Simulation summary

tetragonal silver indium sulfide, sulfur-site chlorine (ClS) | the study of a defect (r2SCAN+rVV10, against HSE06's band edges) | E<sub>form</sub> (mid-gap Fermi level, growth conditions favoring the defect): 0.71 eV
Al1 Cu4 Ga3 Te8 [P-4, no. 81], vacant copper site (VCu) | the study of a defect (r2SCAN+rVV10, against HSE06's band edges) | E<sub>form</sub> (mid-gap Fermi level, growth conditions favoring the defect): -0.37 eV
F4 O4 Sn3 [C2/c, no. 15], fluorine interstitial (F<sub>i</sub>) | the study of a defect (r2SCAN+rVV10, against HSE06's band edges) | E<sub>form</sub> (mid-gap Fermi level, growth conditions favoring the defect): 2.79 eV | ΔE<sub>f</sub> of the interstitial (E<sub>F</sub> at mid-gap, μ of the pure element): 0.36 eV
Ag1 O2 Y1 [R-3m, no. 166], yttrium-site strontium (SrY) | the study of a defect (r2SCAN, against HSE06's band edges, with one trapped carrier's self-interaction removed) | E<sub>form</sub> (mid-gap Fermi level, growth conditions favoring the defect): 0.05 eV